{"compound": "RbAg2NbCl8", "space_group": "P-1", "method": "r2SCAN+rVV10", "energy separation between the two highest valence bands [eV]": 0.68}
{"compound": "H2S", "space_group": "Pbcm", "method": "r2SCAN+rVV10", "energy separation between the two highest valence bands [eV]": 0.00}
{"compound": "monoclinic Mg2ScO2(PO4)", "space_group": "C2/c, monoclinic", "method": "r2SCAN", "energy separation between the two highest valence bands [eV]": 0.03}
{"compound": "rhombohedral Ca3Sb2Te2S4", "space_group": "R-3m, rhombohedral", "method": "r2SCAN+rVV10", "energy separation between the two highest valence bands [eV]": 0.35}
{"compound": "trigonal cesium mercury rhodium chloride (CsHgRhCl6)", "space_group": "P312, trigonal", "method": "r2SCAN+rVV10", "energy separation between the two highest valence bands [eV]": 0.00}
{"compound": "C18H14Cl2N2Pd", "space_group": "C2/c", "method": "r2SCAN+rVV10", "energy separation between the two highest valence bands [eV]": 0.00}
{"compound": "triclinic C10H16N4O2", "space_group": "P-1, triclinic", "method": "r2SCAN+rVV10", "energy separation between the two highest valence bands [eV]": 0.06}
{"compound": "rhombohedral C6H12PON3", "space_group": "R3m, rhombohedral", "method": "r2SCAN+rVV10", "energy separation between the two highest valence bands [eV]": 0.00}
{"compound": "RbSrBr3", "space_group": "R-3", "method": "r2SCAN+rVV10", "energy separation between the two highest valence bands [eV]": 0.00}
{"compound": "monoclinic Rb5H4At", "space_group": "C2/m, monoclinic", "method": "r2SCAN+rVV10", "energy separation between the two highest valence bands [eV]": 0.06}
{"compound": "cubic cadmium zinc telluride (Cd3ZnTe4)", "space_group": "P-43m, cubic", "method": "r2SCAN+rVV10", "energy separation between the two highest valence bands [eV]": 0.00}
{"compound": "orthorhombic Y3SbS6", "space_group": "Cmc2_1, orthorhombic", "method": "r2SCAN", "energy separation between the two highest valence bands [eV]": 0.45}
{"compound": "monoclinic K2NaAsO4", "space_group": "P2_1/m, monoclinic", "method": "r2SCAN", "energy separation between the two highest valence bands [eV]": 0.00}
{"compound": "BaSrCd2O2S2", "space_group": "P3m1", "method": "r2SCAN", "energy separation between the two highest valence bands [eV]": 0.00}
{"compound": "triclinic C22H28Cd3N2O14P2", "space_group": "P-1, triclinic", "method": "r2SCAN+rVV10", "energy separation between the two highest valence bands [eV]": 0.00}
{"compound": "orthorhombic barium rhodium oxide (BaRh2O4)", "space_group": "Pmmn, orthorhombic", "method": "r2SCAN", "energy separation between the two highest valence bands [eV]": 0.00}